HSE06 gives Na3AlP2 (No. 72) a lattice thermal conductivity (LTC) along the highest-LTC direction, HSE06-BTE, 300 K of 1.76 W m⁻¹ K⁻¹.
HSE06 gives pyrochlore La2Sn2O7 a lattice thermal conductivity (LTC) along the highest-LTC direction, HSE06-BTE, 300 K of 6.46 W m⁻¹ K⁻¹.
HSE06 gives MgAl2GeN4 (No. 121) a lattice thermal conductivity (LTC) along the highest-LTC direction, HSE06-BTE, 300 K of 94.05 W m⁻¹ K⁻¹.
HSE06 predicts that ordered Ga0.75Al0.25P (No. 215) has a lattice thermal conductivity (LTC) along the highest-LTC direction, HSE06-BTE, 300 K of 62.15 W m⁻¹ K⁻¹.